Computed values

NbMo5PtAg (Pmm2), gold on the silver site, 1 out of 4
functional: DFT (r2SCAN)
energy of substitution: -1.02 eV

In2PbF4, sheet
functional: r2SCAN+rVV10
ionization potential (IP): 5.52 eV

ordered ZnGeTe0.75Se0.25 (P3m1)
functional: vdW-DF3-opt2
cell volume per atom: 22.0 A^3/atom

Rb3NbSe2Te2 (Fmm2)
functional: MS1
cell volume per atom: 42.1 A^3/atom

(11-20)-oriented InAlO3 surface (R3c), film 5.1 angstroms in thickness
functional: r2SCAN+D3(BJ)-ATM
electron affinity (EA): 4.38 eV

(1 0 0)-oriented FrNa2P surface (Pmmn), film 7.4 angstroms in thickness
functional: DFT (r2SCAN)
E_surf: 0.43 J/m²

Cs2WBr6 (Fm-3m)
functional: HSE03
DOS near E_F (about ±0.2 eV): 1.322 states/eV per atom

Zr2Ni3 (Cmce)
functional: PET-OMat-S (machine-learned potential)
cell volume per atom: 15.4 A^3/atom

PtPdSi (Pnma), neutral vacant palladium site, 24-atom cell, chemical potentials of the pure elements
functional: hybrid DFT (HSE06)
remark: doubtful: it includes the strain energy of another functional's geometry
defect formation enthalpy ΔH_f: 1.87 eV

Ta3V2CN4 (P-6m2)
functional: rev-vdW-DF2
DOS near E_F (about ±0.4 eV): 0.409 states/eV per atom

Hf2CSe (R3m), (11-20) surface, 6.8 Å film
functional: DFT (r2SCAN)
⟨d_NN⟩: 2.293 angstrom
separation of the film's two opposite outermost atomic planes: 5.932 angstrom
shortest interatomic distance: 2.115 angstrom

MnRhPtAl (F-43m)
functional: DFT (r2SCAN)
remark: without LO-TO splitting
highest optical phonon frequency at Γ: 280 1/cm